trigonal ordered Sn0.5Ge0.5 in P3m1, Pb atom occupying a Ge lattice site (site 1 of 3), 1-in-12 replacement
functional: r²SCAN
density of states within about 0.4 eV of the Fermi level: 0.130 states/eV per atom

zircon-type HfSiO4 (110), 4.7 Å slab
functional: GGA-PBEsol
ionization potential: 7.87 eV

Ca3MnO4 in C2/m, (010) surface, 5.0 Å film
functional: PBE+U
net moment: 0.55 μB per atom

rhombohedral ordered GaP0.5Sb0.5 in R3m, Cd atom occupying a Ga lattice site (next to 1 P and 3 Sb), 25% Cd-doped
functional: r²SCAN
lattice constant a: 4.028 Å
lattice constant c: 21.40 Å
mean distance from the doped site to its 4 nearest neighbours: 2.732 Å
change in volume per atom: 2.652 %

rock-salt NaF (001) in Fm-3m, 7.0 Å slab
functional: GGA-PBEsol
calculated band gap: 5.71 eV
measured: bulk NaF (Fm-3m): band gap = 11.5 eV (approximate)

monoclinic ZnV2O6 in C2, neutral Zn monovacancy, supercell size: 36 atoms, reference: pure elements
functional: GGA-PBE
defect formation energy: 6.24 eV

AlGa3N4 in P3m1, S substituting for N (site 4 of 4), 1 in 16
functional: r²SCAN
lattice constant a: 3.202 Å
lattice constant c: 10.47 Å
mean distance from the doped site to its 4 nearest neighbours: 2.278 Å
change in volume per atom: 4.415 %

hexagonal MoSSe in P-6m2, As atom occupying a Se lattice site (site 1 of 2), 1-in-12 replacement
functional: PBE+D3(BJ)
remark: doubtful
net spin moment of the cell: 0.295 μB
largest spin moment on one atom: 0.049 μB

trigonal SnSi5C6 in P3m1
functional: HSE
calculated widest gap near the Fermi level: 1.560 eV
calculated gap between filled and empty levels: 1.560 eV

tetragonal ordered Hf0.5Zr0.5N in P4/mmm, W atom occupying a Zr lattice site, -0.8% (001) epitaxial strain, dopant fraction 1/8
functional: GGA-PBEsol
substitution energy: 3.67 eV

Cd2AlIn3O8 in R-3m
functional: DFT-LDA
remark: doubtful
hole mass (harmonic mean over directions): 1.469 m_e

In3P2As in Imm2
functional: MS2
mean electron mass: 0.04 electron masses